Simulation summary

formula	symmetry	case	functional	remark	result
a rearranged form of bare β-Ga2O3(010), after adsorbing 0.7 HF per nm²	-	1.37 nm² cell	r2SCAN+rVV10	a rebuilt layer, which a real surface needn't reach	mean Bader charge (added F bonded to 2 Ga) -0.78 e; mean F-Ga bond length (added F bonded to 2 Ga) 1.951 Å
C₃≡Si• centre near the nitrided SiO2/4H-SiC interfaces on the polar faces	-	0.7 Å into the 4H-SiC from interface 1, the Si face, (0001), of 4H-SiC against nitrided SiO2, total charge 0, reaction: Si• + HF → Si-F + H	DFT (r2SCAN)	one path at one site in one model; the products have a lower arrangement; not checked against measurements	energy of the final state relative to the neutral dangling bond alone and HF in the gas -0.14 eV
freestanding (111)-oriented nonpolar Pbcn Hf0.5Zr0.5O2 thin film with a thickness of 3 cation layers	-	indices in the a, b, c = 4.9, 5.7, 5.2 Å setting, Hf/Zr alternating plane by plane, adsorbate-free	r2SCAN on r2SCAN+rVV10 geometries	not checked against measurements	energy of the crystal that it was cut from relative to the bulk monoclinic (P21/c) phase 107.4 meV per cation
thermal ALD Ir on Ir(111) (metal precursor Ir(MeCp)(COD), reactant gas H2O)	-	doses: 10 Pa for 2 s then 100 Pa for 10 s, with 5 s purges, cod: 1,5-cyclooctadiene	a mean-field microkinetic model on r2SCAN+rVV10//rev-vdW-DF2 (worse than guessing on published processes)	this model missed its lab check; the model has no sink for the precursor's carbon, so any that stays limits growth; near this end, may be a numerical spike	lowest temperature of the ALD window (scanned from 50 to 400 °C) 375 °C
amorphous Si3N4 with surface densities of 4.3 NH2 and 4.3 NH per nm²	-	reaction RuCpEt(CO)2 → Ru(C5H5)Et(CO)* + CO (RuCpEt(CO)2 = dicarbonyl(cyclopentadienyl)(ethyl)ruthenium) at a full inhibitor layer of acetic acid (bound by AcOH + NH2* → C2H3O2* + NH3; 4.3 per nm²), A = 1.16 nm², P = 10 Pa	transition-state theory on optB88-vdW//r2SCAN+rVV10	not checked against measurements; a higher saddle may lie on the way; its edge-sharing tetrahedra may be unusually reactive; no saddle was found; one patch of a glass that a learned potential made; the products lie above the transition state; the slab has a lower form; with estimated vibrations	log10 of the net rate per site in s⁻¹, ignoring competing reactions (150 °C) -27.2; log10 of the net rate per site in s⁻¹, ignoring competing reactions (250 °C) -22.4; log10 of the net rate per site in s⁻¹, ignoring competing reactions (350 °C) -19.2
gaseous Mo(C2H4)	-	name: (ethylene)molybdenum	ωB97X-D3(BJ)	-	Hirshfeld charge on the Mo atom 0.34 e; Hirshfeld charge on the ethylene ligand -0.34 e; Hirshfeld spin population on the Mo atom 3.94; Hirshfeld spin population on the ethylene ligand 0.06
the gas-phase dissociation Lu(OH)3⁺ → Lu(OH)2⁺ + OH	-	-	ωB97M-V//ωB97X-D3(BJ)	not checked against measurements	dissociation energy at 0 K 1.39 eV
an O vacancy holding one H in amorphous In-Ga-Zn oxide (In:Ga:Zn = 1:1:2)	-	Fermi level at the conduction band minimum, against ½O2 and ½H2	DFT (r2SCAN)	a learned potential made the glass; not checked against measurements; some of its traps are shallow in r2SCAN, and may ionise in a larger cell	standard deviation over sites of the formation energy (charge -1) 0.47 eV
Nd-doped, O-deficient anatase TiO2 (2 Nd_Ti + 1 V_O in 12 f.u.)	-	lowest-energy arrangement identified, zero stress, space group P1, ideal anatase setting with a ≤ b, monodomain, clamped (constant-strain) response at 0 K	DFT-PBEsol	the same calculation in r2SCAN+rVV10 missed its lab check; the anatase cell is partly reconstructed	mean static permittivity 28.1; static permittivity along a 35.5; static permittivity along b 27.0; static permittivity along c 21.8
O-deficient, Gd-doped monoclinic Hf0.5Zr0.5O2 (P21/c), 6.25% of cation sites holding Gd and 1.56% of O sites empty for charge neutrality	-	fully relaxed Hf15Zr15Gd2O63 supercell, one special quasi-random structure	r2SCAN+rVV10	-	mean static permittivity (at fixed strain) 18.2; lowest principal static permittivity (at fixed strain) 15.4; middle principal static permittivity (at fixed strain) 18.9; highest principal static permittivity (at fixed strain) 20.4
OH occupying one S site in an unsupported 1T-phase SnS2 monolayer	-	-	dielectric-dependent range-separated hybrid r2SCAN	a shallow level, mostly set by the cell's size; depends on the cell's size; such values missed their lab check	transition level above valence band (+1/0) 2.68 eV; transition level below conduction band (+1/0) 0.90 eV; transition level relative to the vacuum level (+1/0) -5.34 eV
Pd at the coincidence-site-lattice (CSL) interface of Cu(111) and trigonal Ta2N(0001) with Ta termination	-	solute on an Cu site 1.0 Å from the interface, one per 0.72 nm², 13:9 cell match, 13.9° rotation, Ta2N strain -1.2% and -1.2%	DFT (r2SCAN)	not checked against measurements; an idealized interface, with no sites tried inside the Ta2N	segregation energy from a substitutional site in bulk Cu (negative if bound) -0.07 eV
gas-phase dissociation PdCp(allyl) → PdCp + allyl	-	-	B2GP-PLYP-D3(BJ)//ωB97X-D3(BJ)	not checked against measurements; a structure keeps a stray imaginary mode	bond dissociation energy at 0 K 3.35 eV
AlN(0001) with three NH2 and one NH3 per four surface Al atoms	-	RuO4 adsorbed, 1.00 nm² supercell	transition-state theory on rev-vdW-DF2//r2SCAN+rVV10	not checked against measurements; the polar slab has an unscreened field	Arrhenius activation energy of molecular desorption (250 °C) 0.29 eV; log10 of the rate constant of molecular desorption in s⁻¹ (150 °C) 11.6; log10 of the rate constant of molecular desorption in s⁻¹ (250 °C) 12.3; log10 of the rate constant of molecular desorption in s⁻¹ (350 °C) 12.8; log10 of the rate constant of molecular desorption in s⁻¹ (450 °C) 13.0
6-atom nickel nucleus on the clean GaN(10-10) surface	-	unreacted with the surface	DFT-PBEsol	the same calculation in r2SCAN+rVV10 missed its lab check; the program warned about an electronic state; the flat form isn't level	energy of the heaped or upright form less the flat-lying form 0.24 eV
dried amorphous SiO2, with strained, exposed Si and 1.4 free OH per nm²	-	PCl3 adsorbed, 1.45 nm² cell	transition-state theory on optB88-vdW//r2SCAN+rVV10	not checked against measurements; one patch of a glass that a learned potential made; the slab has a lower form	Arrhenius activation energy of molecular desorption (250 °C) 0.65 eV; log10 of the rate constant of molecular desorption in s⁻¹ (150 °C) 8.3; log10 of the rate constant of molecular desorption in s⁻¹ (250 °C) 9.8; log10 of the rate constant of molecular desorption in s⁻¹ (350 °C) 10.8; log10 of the rate constant of molecular desorption in s⁻¹ (450 °C) 11.5
aqueous species Cr(SO4)(H2O)5⁺	-	octahedral, quartet, ligand bound by 1 sulfuryl O; ligand, in any protonation state: sulfate	ωB97M-V/SMD//B3LYP-D4 with no outer waters	-	HOMO energy -10.387 eV; LUMO energy (may be a diffuse state) -0.097 eV; continuum solvation energy -598.2 kJ/mol; dipole moment (about the center of mass) 31.38 D
gas-phase dissociation Ru(MeCp)⁺ → Ru⁺ + MeCp	-	-	ωB97M-V//ωB97X-D3(BJ)	not checked against measurements; unsure, as CCSD(T) disagrees; an atom's spin-orbit lowering may be too small	dissociation energy at 0 K 4.58 eV
hydrogenated amorphous silicon (a-Si:H) containing 10% hydrogen (H12Si108 supercell)	-	reaction Si-Si + HF → Si-F + H-Si of one molecule with one Si-Si bond, one Si–Si bond (2.45 Å) chosen for a low-lying TS, with 4 Si around the attacked atom and 4 Si around the leaving atom, whose other bonds lie at 102°, 114° and 118° to it	transition-state theory on r2SCAN+rVV10	not checked against measurements; a learned potential made the glass; other bonds change too; the highest of 4 saddles; a higher saddle may lie on the way; no tunnelling or back reaction	log10 of the prefactor in s⁻¹ (including the zero-point term, 25 °C) 14.4; log10 of the rate constant in s⁻¹ (once the molecule is beside the bond, 400 °C) 7.0; log10 of the prefactor in s⁻¹ (including the zero-point term, 400 °C) 13.2; log10 of the rate constant in s⁻¹ (once the molecule is beside the bond, 900 °C) 9.3; log10 of the prefactor in s⁻¹ (including the zero-point term, 900 °C) 12.9
activated complex through which H2O oxidatively adds to RhCl(CO)2 in the gas phase to yield RhH(OH)Cl(CO)2	-	S = 0 pathway	ωB97X-D3(BJ)	-	magnitude of the imaginary frequency 1023 cm-1; total Hirshfeld charge on the first reactant's atoms 0.15 e
CH2C(O)CHC(CH2)O + O → CH2C(O)CHC(CH)O + OH reaction with all species adsorbed on Mo(111)	-	-	harmonic transition-state theory on r2SCAN+rVV10//rev-vdW-DF2	the same calculation in rev-vdW-DF2 missed its lab check on barriers	log10 of the forward rate constant in s⁻¹ (200 °C, per site at unit coverages) -1.1; log10 of the forward rate constant in s⁻¹ (300 °C, per site at unit coverages) 1.4; log10 of the forward rate constant in s⁻¹ (400 °C, per site at unit coverages) 3.2; log10 of the backward rate constant in s⁻¹ (300 °C, per site at unit coverages) 6.6
Br* adlayer on C54-TiSi2(131) (Si/Ti termination, a < b < c)	-	surface cell area 1.11 nm²	rev-vdW-DF2	-	work function (0.9 per nm²) 4.90 eV; mean Bader charge per adsorbate (0.9 per nm²) -0.55 e; work function (1.8 per nm²) 5.29 eV; mean Bader charge per adsorbate (1.8 per nm²) -0.52 e; work function (2.7 per nm²) 5.59 eV; mean Bader charge per adsorbate (2.7 per nm²) -0.50 e
SiCl2I2* → SiClI2* + Cl* on Si-terminated TiSi(210) (b < c < a)	-	-	harmonic transition-state theory on r2SCAN+rVV10//rev-vdW-DF2	the same calculation in rev-vdW-DF2 missed its lab check on barriers; it probably has a faster way to split; no saddle was found on the path	log10 of the backward rate constant in s⁻¹ (300 °C, per site at unit coverages) 3.6; log10 of the reaction probability per collision from the gas (300 °C) 0.0
nitrogen at a Σ5 (001) twist grain boundary in face-centered cubic copper	-	interstitial occupancy, solute areal density of 3.13×10¹⁴ cm⁻²	PBEsol + Landauer transport	the same calculation in r2SCAN missed its lab check on pure metals' clean boundaries; may not be converged	specific resistance added to the clean boundary's 0.433 fΩ m²; specific resistance 0.593 fΩ m²; mean electron reflection probability 39.7 %; Landauer conductance per area 0.6690 ×10¹⁵ S/m²
amorphous 2:3:1 indium-gallium-zinc oxide	-	In atom (bonded to 5 O; 3.35 Å from the defect) at an O vacancy (charge 0; the missing O was bonded to 1 In, 1 Ga and 1 Zn; nearest metals Ga at 1.4 Å, Zn at 2.0 Å, In at 2.0 Å, In at 3.3 Å and Zn at 3.4 Å)	HSE06 on r2SCAN geometries	such values missed their lab check, which had only other elements; a learned potential made the glass	quadrupole coupling C_Q of ¹¹⁵In -210 MHz
otherwise H-covered Si(001)-2×1	-	reaction AsH3(g) → AsH2* + H* (dissociative adsorption) at the two atoms of one dimer (bare Ge and bare Ge), 2.36 nm² cell	transition-state theory on ωB97M-V//r2SCAN+rVV10	r2SCAN+rVV10 missed its lab check on barriers	log10 of the rate constant of crossing the barrier in s⁻¹ (from the adsorbed state, 800 °C) 8.4; log10 of the rate constant of crossing the barrier in s⁻¹ (from the adsorbed state, 1000 °C) 9.1
columbium	Im-3m	free-standing 1.16 nm thick (100) film, at 300 K, for charge transport in the [011] direction in a slab of 7 atomic planes	PBEsol + non-self-consistent spin-orbit coupling on rescaled r2SCAN geometries	not checked against measurements	ballistic conductance per width 16.6 G₀/nm; ballistic conductance per cross-sectional area 1.12 ×10¹⁵ S/m²; ratio to the bulk's ballistic conductance per area 0.583; ratio to the bulk's conductivity (at the same constant relaxation time) 0.451
zero-bias junction of FE HfO2(001) (Pca2_1) with V-terminated VN(111) on both sides	-	thickness: 8 cation planes, electrodes: VN (B1) strained to the film, model: abrupt single-domain, P reference: cubic fluorite	PBEsol on r2SCAN+rVV10 geometries	not checked against measurements	out-of-plane electric field in the film (negative if it opposes the polarization) 1.8 MV/cm
a-Al2O3 with an OH site density of 7.2 sites/nm²	-	reaction O-[C4H12NSi]* + MoO2Cl2 → O-MoOCl2(O[C4H12NSi])* at a full inhibitor layer of bis(dimethylamino)dimethylsilane (bound by SiMe2(NMe2)2 + H* → SiC4H12N* + C2H7N; 1.8 per nm²), less one molecule per cell,, 1.11 nm² supercell	rev-vdW-DF2//r2SCAN+rVV10	not checked against measurements; an unconfirmed saddle; one patch of a glass that a learned potential made; other bonds change too; the slab has a lower form	transition-state energy (relative to the separated reactants) -0.11 eV; activation barrier (from the adsorbed state) 1.13 eV
the reaction CH3Cl* → CH3* + Cl* on Ni-terminated δ-Ni2Si(100) (axes b < a < c)	-	-	r2SCAN+rVV10//rev-vdW-DF2	not checked against measurements	reaction energy (each species adsorbed separately) -1.26 eV
SnCl2⁻ formation by electron attachment to gas-phase SnCl2Br with loss of a neutral bromine atom	-	-	r2SCAN-D4//ωB97X-D3(BJ)	not checked against measurements	thermochemical threshold energy at 0 K -0.11 eV
isolated B⁰–Co⁰ atom pair	-	ΔE = E_pair − ΣE_atom, lowest electronic state identified	scalar-relativistic LDA	not checked against measurements	interaction energy (0.8 Å apart) 42.70 eV; interaction energy (0.9 Å apart) 21.72 eV; interaction energy (1 Å apart) 10.10 eV; interaction energy (1.1 Å apart) 3.414 eV; interaction energy (1.2 Å apart) -0.520 eV; interaction energy (1.3 Å apart) -2.798 eV